Calculated properties

| formula | case | method | remark | ¹⁷O quadrupole coupling constant (C_Q) [MHz] |
|---|---|---|---|---|
| amorphous InGaZnO4 of low density (5.53 g/cm³) | O atom (bonded to 1 In and 2 Ga; 2.92 Å from the defect) at an O vacancy holding one H (charge +1; as H on metal; the missing O was bonded to 3 In and 1 Ga; nearest metals Ga at 1.9 Å, In at 2.5 Å, In at 2.5 Å, In at 2.6 Å and Ga at 3.3 Å) | LAK on r²SCAN geometries | such values missed their lab check; a learned potential made the glass | 4.13 |